DFT results

According to DFT (LDA), In₂Ga₂N₃Sb in Pm (remark: doubtful: it includes the strain energy of another functional's geometry) has a formation enthalpy of -0.12 eV atom⁻¹.
At the optB88-vdW level, ZrSn₃S₅Se₃ in R3m (remark: doubtful: it includes the strain energy of another functional's geometry) shows a formation enthalpy of -0.69 eV atom⁻¹.
According to MACE-MPA-0 (machine-learned potential), AuRhS₂ in R-3m has a formation enthalpy of -0.35 eV atom⁻¹.
According to r2SCAN+rVV10, GeAlGaO4 in Cc has a formation enthalpy of -2.22 eV atom⁻¹.
At the MACE-MPA-0 (machine-learned potential) level, CuGeSb in P2₁3 shows a formation enthalpy of 0.13 eV atom⁻¹.
At the r2SCAN+D3(BJ)-ATM level, LuInNb2O8 in Cm shows a formation enthalpy of -2.91 eV atom⁻¹.
According to DFT-r2SCAN, Ti₃Cu in Immm has a formation enthalpy of 0.03 eV atom⁻¹.
At the PET-OMat-S (machine-learned potential) level, ordered Al₀.₅Sc₀.₅N in P-4m2 shows a formation enthalpy of -1.45 eV atom⁻¹.
At the vdW-DF-cx level, Mg2Cu3Bi in R-3m shows a formation enthalpy of 0.02 eV atom⁻¹.
According to HSE06+D3(BJ), Sr₄AgAs in P2/m has a formation enthalpy of -0.47 eV atom⁻¹.
According to DFT-r2SCAN, Pt5Au4 in I4/mmm has a formation enthalpy of 0.05 eV atom⁻¹.
At the DFT-r2SCAN level, CaLuS₂ in P6₃/mmc shows a formation enthalpy of -2.24 eV atom⁻¹.
According to DFT (LDA), ScPb₂TaO₆ in Amm2 (remark: doubtful: it includes the strain energy of another functional's geometry) has a formation enthalpy of -2.74 eV atom⁻¹.
At the DFT-HSE06 level, Y₄AgCd in P4/mmm (remark: doubtful: it includes the strain energy of another functional's geometry) shows a formation enthalpy of -0.21 eV atom⁻¹.
According to PET-OMat-S (machine-learned potential), In₄NAs₂P in R3m has a formation enthalpy of -0.02 eV atom⁻¹.
At the DFT (LDA) level, Y₆In₂O in Fm-3m shows a formation enthalpy of -1.06 eV atom⁻¹.